First-principles data

Calculations on Cl_Se in free-standing monolayer 2H-WSe2 with HSE (remark: not checked against measurements) yield a formation enthalpy of the neutral defect with respect to Cl2(g) and Se(s) of 1.49 eV.
Calculations on zinc-blende-type Al0.75Sc0.25N alloyed with Zn and Si at cation fractions of 2.08% and 2.08%, respectively (σ = 0, single SQS configuration, Al34Sc12SiZnN48) with r²SCAN+rVV10 yield an effective CN of Si of 4.0, a d_mean(Si), bond length of 1.787 Å, an effective CN of N of 3.8 and a d_mean(N), bond length of 1.930 Å.
With transition-state theory on rev-vdW-DF2//r²SCAN+rVV10, we obtain for Mo(CO)6 adsorbed on Si(100)-(2×1), with one Cl on each dimer atom (1.18 nm² cell, gas at 10 Pa) (remark: not checked against measurements) a lg θeq for molecular adsorption at 250 °C, with no reactions considered of -10.7.
Calculations on a freestanding nanowire (growth direction [0001], diameter 0.87 nm) of tantalum nitride [P-6m2] (periodic Ta8N8 cell of 16 atoms, current parallel to the wire, at 300 K) with PBEsol on rescaled r²SCAN geometries (remark: not checked against measurements) yield a Sharvin conductance of 6.45 G₀, a ballistic conductance normalised to cross-sectional area of 0.844 ×10¹⁵ S/m², an area-normalized ballistic conductance relative to bulk of 26.4, a σ/σ_bulk in the constant relaxation time approximation with τ = τ_bulk of 32.8 and a majority-spin ballistic conductance fraction G_maj/(G_maj + G_min) of 57 %.
Calculations on gaseous CH2Cl2 (name: dichloromethane) with PBE0-D3(BJ)//ωB97X-D3(BJ) (remark: not checked against measurements) yield an adiabatic electron affinity EA_ad (anion fragments into a weakly bound complex) of 0.62 eV and a VDE of the anionic complex of weakly interacting fragments of 3.72 eV.
With r²SCAN on HSE06 geometries, we obtain for Al-site B paired with an Al-site vacancy in w-aluminum nitride (charge -2, spin 1/2, about C1 symmetry, nucleus: Al with 4 N at 1.87 to 1.95 Å, 1.95 Å from the atom with the most spin) (remark: the isotropic part lacks core polarization) an a_iso(²⁷Al) of -26.2 MHz and an axial part b of the aluminum-27 hyperfine interaction (A∥ = A_iso + 2b) of 0.78 MHz.
With rev-vdW-DF2, we obtain for SiCl3CH3(ads) → SiCl2CH3(ads) + Cl(ads) on Si-terminated C54-phase TiSi2(111) (remark: this method missed its lab check) an activation barrier relative to the adsorbed reactant of 0.72 eV and a transition-state energy relative to the gas-phase reactant of 0.32 eV.
With scalar-relativistic Hartree-Fock, we obtain for the Ru + Bi system (two neutral atoms in free space) (head-on impact, CM-frame energies, lowest electronic state obtained) (remark: not checked against measurements; lacks spin-orbit coupling, which matters here) a distance of closest approach r0 at E = 1 eV of 2.330 Å, a distance of closest approach r0 at E = 3 eV of 2.132 Å, a distance of closest approach r0 at E = 10 eV of 1.863 Å, a distance of closest approach r0 at E = 30 eV of 1.592 Å and a distance of closest approach r0 at E = 100 eV of 1.284 Å.
Calculations on a Ga atom (bonded to 4 O; 3.36 Å from the defect) at interstitial H (charge -1; as H on metal; nearest metals Zn at 1.7 Å, In at 1.9 Å, Ga at 3.1 Å, Ga at 3.4 Å and Zn at 3.4 Å) in low-density amorphous InGaZnO4 (5.53 g/cm³) with HSE06 on r²SCAN geometries (remark: such values missed their lab check; a learned potential made the glass; usually not the lowest form at this charge; the sign means little, as η is near 1) yield a C_Q (e²qQ/h) of ⁷¹Ga of -18.4 MHz.
Calculations on the oxidation of the Si–Ge bond in the SiGe cluster model Si(GeH3)(OH)2-GeH3 by ClO⁻ in water (stepwise oxidation mechanism, 3 additional explicit waters, etchant concentration 1 mol/L) with ωB97M-V/SMD//B3LYP-D4 (remark: this method missed its lab check) yield an Eel(reactant complex) − Eel(separated reactants) of -58.8 kJ mol⁻¹, an electronic energy ΔE of the addition intermediate referenced to the free reactants of -46.4 kJ mol⁻¹, an electronic energy of the second transition state relative to the separated reactants (Ge-O forms, Si-Ge breaks and O-Cl breaks) of -34.3 kJ/mol and an electronic energy of the exit-channel complex relative to the separated-reactant asymptote of -525.0 kJ mol⁻¹.
Calculations on an O atom (bonded to 2 Ga and 2 Zn; 2.46 Å from the defect) at an O vacancy holding one H (charge -1; as H on metal; the missing O was bonded to 3 Ga; nearest metals Ga at 1.8 Å, Ga at 2.0 Å, Ga at 2.3 Å, In at 2.8 Å and Ga at 2.9 Å) in amorphous indium gallium zinc oxide with an atomic ratio of In:Ga:Zn = 1:4:1 with r²SCAN (remark: such values missed their lab check; a learned potential made the glass; metals trap two of the electrons, and in HSE06 such forms are almost never as stable as charge +1; includes a lasting rearrangement of the glass) yield a C_Q(¹⁷O) of 3.12 MHz and a η (EFG) of 0.42.
Calculations on a peroxide-type STH defect (q = +2) in a-InGaZnO (In/Ga/Zn = 1/3/6) with HSE (remark: a learned potential made the glass; not checked against measurements, and a related check on crystals missed) yield a standard deviation of the (+2/0) charge transition level across sites at the top of the valence band of 0.22 eV and an inter-site SD of the +2/0 charge transition level (CTL) with respect to E_VBM, for sites at the top of the VB of 0.27 eV.
With transition-state theory on optB88-vdW//r²SCAN+rVV10, we obtain for dichlorobis(cyclopentadienyl)hafnium adsorbed on amorphous MoO3, OH coverage 4.1 nm⁻² (native MoOx model) (lateral cell area 1.46 nm², under 10 Pa of gas) (remark: not checked against measurements; one patch of a glass that a learned potential made) a lg θeq for molecular adsorption at 250 °C, with no reactions considered of -4.0.
With DD-r²SCAN, we obtain for a W interstitial defect in 4H-silicon carbide [P6_3mc] (spin magnetic moments of 1 and 0 μB in charge states +1 and 0, respectively) (remark: such values missed their lab check) an emission linewidth at 0 K for electron capture by the +1 charge state of 0.34 eV and a PL FWHM (0 K, hole capture, initial charge 0) of 0.38 eV.
With r²SCAN, we obtain for a silicon dangling bond back-bonded to three silicon atoms near the interface of SiO2 with Si(001) (0.7 Å into the Si from interface 2, total charge +1, reaction: Si-H + H in a bond of the channel → bare Si + H2) (remark: one path at one site in one model; the same calculation in HSE06 missed its lab check) a back-reaction barrier, Eb,rev of 0.38 eV.
Calculations on an O atom (bonded to 2 Ga and 1 Zn at 1.82 to 1.99 Å) in amorphous indium gallium zinc oxide with an atomic ratio of In:Ga:Zn = 1:1:2 (pristine structure from quench run 2) with r²SCAN (remark: such values missed their lab check; a learned potential made the glass) yield a C_Q(¹⁷O) of 5.58 MHz and a η (EFG) of 0.38.